Formula  Space group  Case  Method  Average nearest-neighbor outward relaxation at the defect site [Å]  Maximum atomic displacement in the host lattice [Å]
defect chalcopyrite CdGa$_{2}$S$_{4}$  -  neutral Ga vacancy (site 2 of 2), 35-site supercell  DFT-PBE  0.008  0.108
hafnium titanium nitride HfTi$_{2}$N$_{3}$  P-3m1, No. 164  neutral N vacancy (next to 3 Hf and 3 Ti), 24-site supercell  DFT-PBEsol  0.040  0.069
ordered Cd$_{0.25}$Zn$_{0.75}$Se$_{0.25}$S$_{0.25}$Te$_{0.5}$  Cm, No. 8  neutral Se-on-Cd antisite defect, 32-site supercell  DFT-PBE  0.070  0.281
VSiC$_{2}$  P3m1, No. 156  neutral Si vacancy (site 1 of 2), 32-site supercell  DFT (r2SCAN)  0.239  0.240
cassiterite (SnO$_{2}$)  -  neutral Sn vacancy, 24-site supercell  DFT-PBE  0.099  0.114
magnesium ruthenium nitride MgRuN$_{2}$  R3m, No. 160  neutral Mg vacancy, 28-site supercell  DFT (r2SCAN)  0.034  0.297
cesium osmium oxide CsOs$_{2}$O$_{6}$  I4$_{1}$/amd, No. 141  neutral Cs vacancy, 36-site supercell  DFT-PBE  0.045  0.158
WP  P-6m2  neutral W vacancy, 36-atom cell  DFT-PBEsol  -0.068  0.072
Si$_{6}$C$_{5}$Ge  P1, No. 1  neutral Si-on-C antisite defect (site 4 of 5), 24-site supercell  DFT-PBEsol  0.240  0.247
Re-Ir compound Re$_{3}$Ir  I4/mmm, No. 139  neutral Ir-on-Re antisite defect (site 1 of 2), 32-site supercell  DFT (r2SCAN)  0.005  0.019
silver palladium oxide Ag$_{2}$PdO$_{2}$  Immm, No. 71  neutral Ag-on-Pd antisite defect, 35-site supercell  DFT (r2SCAN)  0.236  0.249
SbTe$_{2}$I  Pmma, No. 51  neutral Sb vacancy, 32-site supercell  DFT (r2SCAN)  -0.269  0.467
ordered Ge$_{1.5}$Si$_{1.5}$N$_{4}$  Imm2, No. 44  neutral N vacancy (site 3 of 4), 28-site supercell  DFT-PBE  0.030  0.127
ScGaYAlN4  Pm  neutral Y-on-Sc antisite, 32-atom cell  DFT (r2SCAN)  0.123  0.136
Ag-In compound Ag$_{3}$In  P-3m1, No. 164  neutral Ag vacancy (next to 9 Ag and 3 In), 36-site supercell  DFT (r2SCAN)  -0.029  0.092
WMoGe2Si2  C2/m  neutral W-on-Mo antisite, 36-atom cell  DFT-PBEsol  0.003  0.004
InGaPAs  P3m1  neutral In vacancy (next to 4 As), 32-atom cell  DFT-PBEsol  -0.430  0.454
SnZnSeTe  R3m, No. 160  neutral Se vacancy, 28-site supercell  PBE+D3(BJ)  -0.202  0.229
zirconium oxide ZrO$_{2}$  Pbcn, No. 60  neutral Zr vacancy, 24-site supercell  DFT-PBE  0.214  0.422
wurtzite SiC  -  neutral C-on-Si antisite defect, 36-atom supercell at -0.75% (0001) epitaxial strain  DFT-PBEsol  -0.217  0.219
Sn6Ge5Si  P1  neutral Ge vacancy (site 4 of 5), 24-atom cell  DFT (r2SCAN)  -0.116  0.540
Pt3Au2Ag  Amm2  neutral Au vacancy (site 1 of 2), 36-atom cell  DFT-PBEsol  -0.054  0.092
MgGeP2  I-42d  neutral Mg vacancy, 32-atom cell  DFT-PBE  -0.120  0.143
Al2S3  R-3c  neutral S vacancy, 40-atom cell  DFT-PBEsol  -0.183  0.585